Formula  Space group  System  Theory  Remark  Result
amorphous Ga-Zn oxide (Ga:Zn = 2:1)  -  H atom (of a hydroxyl; nearest O at 0.992 and 1.64 Å; its O has Ga at 1.92 Å (which has 4 O), Zn at 2.04 Å (4 O), Zn at 2.43 Å (5 O)) at interstitial H (charge -1; as a hydroxyl; nearest metals Zn at 2.3 Å, Ga at 2.4 Å, Ga at 2.5 Å, Ga at 2.7 Å and Ga at 2.8 Å)  LAK on r²SCAN geometries  such values missed their lab check, which had only other elements; a learned potential made the glass; metals trap two of the electrons; includes a lasting rearrangement of the glass  ²H quadrupolar coupling constant (C_Q) 0.205 MHz; EFG tensor asymmetry 0.14
vacancy-compensated Sc-doped ZrO2 (monoclinic, P21/c) with 12.5% Sc on cation sites and 3.12% vacancies on O sites  -  film constrained in plane to the (001) net of the polar phase, biaxially strained by +2%, own lowest-energy orientation, alloy modeled by one Zr28Sc4O62 SQS  HSE06 on r²SCAN+rVV10 geometries  not checked against measurements  calculated VBM–CBM gap (counting any defect levels) 4.9 eV
amorphous InGaZnO4 with 6.9 OH/nm²  -  band of the Hf-Cl stretch of Cl bonded to Hf (the higher in wavenumber of 2 such; one mode per cell) at the reacting site before the step O-H* + O-HfCl3* → (O)2HfCl2* + HCl (earlier: HfCl4 binds at O-H and loses Cl as HCl), slab model with a cell area of 1.2 nm²  GGA-PBEsol  one small patch, and a learned potential made the glass  average length of the stretching bonds 2.317 Å
reaction 5 MoCl4(g) + 29/3 SiH3CH3(g) → Mo5Si3(s) + 20/3 SiCl3CH3(g) + 13 H2(g) + 3 CH4(g)  -  -  CCSD(T) with measured sublimation enthalpies and rev-vdW-DF2's formation energy of the solid  -  change in enthalpy on reaction, ΔH, at 298 K -25.12 eV
a-InZnO (In:Zn = 1:2)  -  O atom (bonded to 1 In and 3 Zn; 2.53 Å from the defect) at interstitial H (charge -1; as H on metal; nearest metals Zn at 1.8 Å, In at 2.0 Å, In at 2.1 Å, Zn at 2.9 Å and Zn at 2.9 Å)  HSE06 on r²SCAN geometries  such values missed their lab check; a learned potential made the glass; usually not the lowest form at this charge; includes a lasting rearrangement of the glass  ¹⁷O quadrupole coupling C_Q (eQV_zz/h) -3.18 MHz
O-enriched TiN(001)/monoclinic ZrO2(010)/TiN(001) heterostructure (O excess of 5.5 nm⁻²)  -  O atom (bonded to 2 Zr at 1.98 to 2.39 Å and 1 Ti at 1.99 Å; 2.7 Å from the defect's centre; 2.1 Å into the monoclinic ZrO2(010) from the electrode's outer plane) at Cl on N's site (in the electrode's outer plane) in a stack  r²SCAN ΔSCF  atoms' shifts narrowly missed their lab check; one small model of the interface  O 1s binding energy shift with respect to the same atom without the defect -0.23 eV
InP  F-43m  under a constant hydrostatic pressure of 4 GPa, in tension along [100], other stresses relaxed, stress and strain counted from the hydrostatic state  r²SCAN  past the first instability in r2SCAN  dilatation at 25% applied strain in tension 8.3 %
bare monoclinic HfO2(001)  -  etch step Cl2(g) → Cl (on 1 Hf and 1 O) + Cl (on 2 Hf), with the surface's Hf-O formed, and Hf-O parted (Cl2 breaking its Cl-Cl bond), 1.06 nm² cell  r²SCAN+rVV10  the saddle covers only a later part of the step; the saddle may be that of another motion; the surface is metastable, as it has a lower form  Bader charge of the reacting Hf atom at the transition state 2.65 e; Bader charge of the reacting O atom at the transition state -0.93 e
monoclinic ZrO2  -  defect pair of a N-on-O substitution and a Ti-on-Zr substitution (NO–TiZr), charge +2, spin 1/2, on the O site with 3 Zr at a mean 2.09 Å, about C1 symmetry, nucleus: Zr with 7 O at 2.07 to 2.28 Å, 3.12 Å from the atom with the most spin  PBEsol on HSE06 geometries  -  N↑ − N↓ in the atom's Voronoi cell 0.009 electrons
GaN(0001), with three F for every four top Ga atoms  -  ligand transfer F* + Si(CH3)4 → CH3* + SiF(CH3)3, which hands CH3 to a top Ga atom (originally bonded to 3 N and 3 F), 1.40 nm² cell  r²SCAN+rVV10  not checked against measurements; the polar slab has an unscreened field  initial-state adsorption energy E_ads (negative values indicate binding) -1.13 eV; final-state energy before desorption, relative to the separated reactants -1.68 eV
nitrogen segregated at the Cu(111)∥Ti(0001) coincidence interface  -  one impurity atom per 0.66 nm² at the lowest-energy interstitial site, commensurate at 4:3 surface unit cells, relative rotation 30°, Ti slab under -0.6% and -0.6% strain  r²SCAN  not checked against measurements; an idealized interface, with no sites tried inside the Ti; a lower, rearranged form isn't counted  E_seg relative to an interstitial site in bulk Cu (negative if bound) -3.96 eV
luzonite-type Ga3AlAs4  -  Sb-on-Ga substitution (SbGa), atomically ordered alloy  HSE  -  zero-phonon line (ZPL) for electron capture at q = +2 0.85 eV; Franck–Condon relaxation energy on electron trapping by the +2 charge state 0.20 eV; average phonon energy for electron capture in charge state +2 28 meV; S (Huang–Rhys, lower bound) for e⁻ capture at q = +2 7.1; classical electron capture barrier for charge state +2 0.55 eV; free-to-bound emission peak (radiative electron capture, initial q = +2) 0.65 eV